Calculated properties

amorphous InGaZnO4, Ga atom (bonded to 4 O; 2.93 Å from the defect) at interstitial H (charge +1; as a hydroxyl; nearest metals Zn at 2.4 Å, Zn at 2.5 Å, Zn at 2.5 Å, In at 2.7 Å and Ga at 2.9 Å); r2SCAN (remark: not checked against measurements; a learned potential made the glass; without the cell's charged background, about 0.2 eV higher per unit of positive charge; with the core hole its sign may differ); initial-state Ga 1s binding-energy shift (relative to its element's mean in the defect-free film) -0.07 eV; initial-state Ga 1s binding-energy shift (relative to the same atom without the defect) 0.13 eV